Simulation summary

According to HSE06, the H–La complex (H$_{i}$–La$_{Hf}$) in ferroelectric orthorhombic hafnium oxide (lowest-energy configuration for each charge state) (remark: not checked against measurements) has a V$_{rel}$ (q = 0) of 15.0 Å3, a rate of change of formation energy with (001) in-plane biaxial tensile strain at charge 0 of -292 meV/% and a dE_f/dε (uniaxial stress ∥ [100], tensile ε > 0, q = 0) of -89 meV/%.